DFT (PBEsol) gives tetragonal ordered AlAs0.25Sb0.75 (#115) (uniaxial strain ∥ [100]: -2%) a lowest zone-center optical phonon frequency (negative if imaginary) of 53.37 cm-1, a Tr(κL)/3 at 300 K of 25.75 W/m-K, a lattice thermal conductivity perpendicular to the c axis at 300 K of 27.39 W/m-K, a lattice thermal conductivity parallel to c (300 K) of 22.49 W/m-K and an isotopically pure lattice thermal conductivity κ_pure at 300 K, averaged over x, y and z of 26.14 W/m-K.